Ti3Cu2Ga in P4/mmm, (110) slab, thickness t = 7.9 Å by optB86b-vdW (remark: doubtful: it includes the strain energy of another functional's geometry) -> surface energy 1.95 J/m²
vanadium(III) oxyfluoride in P41212, (001) slab, thickness t = 7.6 Å by HSE06 -> surface energy 1.50 J/m²
Sc5ZrN6 in C2/m, (010) slab, thickness t = 14.3 Å by r2SCAN -> surface energy 2.89 J/m²
BaZnSi in P63/mmc, (11-20) slab, thickness t = 4.3 Å by BEEF-vdW (remark: doubtful: it includes the strain energy of another functional's geometry) -> surface energy 0.68 J/m²
LaMnSi in P4/nmm, (100) slab, thickness t = 10.0 Å by MACE-MPA-0 (machine-learned potential) -> surface energy 0.96 J/m²
NbIr4Al5 in P4/mmm, (110) slab, thickness t = 8.4 Å by MS-B86bl (remark: doubtful: it includes the strain energy of another functional's geometry) -> surface energy 2.19 J/m²
ScTiNi2 in P4/mmm, (110) surface, 6.4 Å film by PBEsol -> surface energy 1.60 J/m²
Ti2VCN2 in I4/mmm, (001) slab, thickness t = 12.7 Å by LDA (remark: doubtful: it includes the strain energy of another functional's geometry) -> surface energy 1.45 J/m²
Ti2NbRh3 in P4/mmm, (110) slab, thickness t = 6.2 Å by r²SCAN+SOC (remark: doubtful: it includes the strain energy of another functional's geometry) -> surface energy 2.12 J/m²
Ba3LaO4 in C2/m, (010) slab, thickness t = 5.7 Å by vdW-DF-cx (remark: doubtful: it includes the strain energy of another functional's geometry) -> surface energy 1.26 J/m²
HfCoSi in Pnma, (001) slab, thickness t = 7.0 Å by SevenNet-0 (machine-learned potential) -> surface energy 2.30 J/m²
KNa2VO4 in I-42m, (100) slab, thickness t = 5.7 Å by PBEsol -> surface energy 0.43 J/m²
CaTaNO2 in I4/mcm, (100) surface, 5.4 Å film by PBEsol -> surface energy 1.17 J/m²
Ag2Cu3 in R-3m, (0001) slab, thickness t = 10.7 Å by r²SCAN+SOC (remark: doubtful: it includes the strain energy of another functional's geometry) -> surface energy 0.84 J/m²
K2N2Cl in C2/m, (010) slab, thickness t = 12.6 Å by LDA (remark: doubtful: it includes the strain energy of another functional's geometry) -> surface energy 0.30 J/m²
Ti3In3Al2 in P-62m, (10-10) surface, 6.4 Å film by HSE06 (remark: doubtful: it includes the strain energy of another functional's geometry) -> surface energy 1.44 J/m²
Ba2CaTaO6 in C2/m, (010) slab, thickness t = 8.9 Å by r2SCAN (remark: doubtful: it includes the strain energy of another functional's geometry) -> surface energy 1.13 J/m²
calcium metagermanate perovskite in Pnma, (001) slab, thickness t = 10.5 Å by rigid-ion Morse (force field) (remark: doubtful) -> surface energy 1.87 J/m²
BaVN3 in Cmcm, (100) slab, thickness t = 6.4 Å by MS0 (remark: doubtful: it includes the strain energy of another functional's geometry) -> surface energy 1.28 J/m²
MgLaIrSi2 in I-4m2, (100) slab, thickness t = 6.2 Å by HSE06 (remark: doubtful: it includes the strain energy of another functional's geometry) -> surface energy 1.56 J/m²
InAl4As3Sb2 in Cm, (010) slab, thickness t = 4.2 Å by rVV10 (remark: doubtful: it includes the strain energy of another functional's geometry) -> surface energy 0.58 J/m²
YbAl2Si2 in P-3m1, (11-20) slab, thickness t = 16.5 Å by r²SCAN+SOC (remark: doubtful: it includes the strain energy of another functional's geometry) -> surface energy 1.15 J/m²
Ba3Ga4Si2 in C2/m, (110) surface, 8.1 Å film by r2SCAN -> surface energy 0.85 J/m²
V8Mo in I4/mmm, (100) slab, thickness t = 4.5 Å by SevenNet-0 (machine-learned potential) -> surface energy 3.31 J/m²